First-principles data

| compound | space group | theory | net spin moment [μB/atom] |
|---|---|---|---|
| anatase hafnia | I4₁/amd, tetragonal | r2SCAN | 0.00 |